Simulation summary

We ran HSE06 on Sr2BiSbO2S3 [P-1] (P-1 order with 60% unlike pairs) and found that its cell volume per atom is 22.8 A^3/atom.

We ran HSE06 on Pd8Mn [I4/mmm] (spins alternating (001) planes) and found that its net magnetic moment μ is 0.00 μB per atom.

We ran PBEsol on Hf3Zr2Co2 [C2/m] and found that its electronic DOS in a window of about ±0.2 eV centered on the Fermi energy is 1.118 states/eV per atom.

When CuGeP2 [Fdd2] is calculated with r2SCAN, the unit-cell parameter a is 7.518 Å, the unit-cell parameter b is 7.526 Å, the c-axis length is 10.49 Å, the density is 4.433 g/cc and the mean distance to the closest neighbouring atom is 2.271 Å.

We ran PBEsol on NaAlSe2 [I-42d] and found that its density is 3.340 g/cc, its mean distance to the closest neighbouring atom is 2.517 Å, its unit-cell parameter a is 6.642 Å, its c-axis length is 9.372 Å and its mean Na-site bond distance (CN = 4) is 2.894 Å.

We ran LDA on La6Mn2InGaS14 [P3] (spins alternating (0001) planes) and found that its calculated min. direct gap is 1.367 eV.

We ran r2SCAN on ordered Mg0.2Zn0.8Se0.4Te0.6 [R3m] (-1% uniaxial strain along [11-20]) and found that its calculated min. direct gap is 1.113 eV.

We ran MACE-MPA-0 (machine-learned potential) on CaNiF6 [R-3] (+3.6% biaxial strain in the (11-20) plane, other dimensions held) and found that its elastic strain energy is 5.453 meV per atom and its average in-plane stress (σxx + σyy)/2 (tensile > 0) is 1.621 GPa.